compound & space group & case & theory & result \\
\hline
CuGeAsS & R3m & P substituting for As, 25% P & PBEsol+SOC & average DOS within approximately ±0.4 eV of the Fermi level 0.125 states/eV per atom \\
Rh2AgSi & P4/mmm & (110) surface, 6.1 Å film & r2SCAN meta-GGA & mean nearest-neighbour (NN) spacing 2.525 angstrom; slab thickness between the outermost nuclei 4.139 angstrom; shortest interatomic distance 2.378 angstrom \\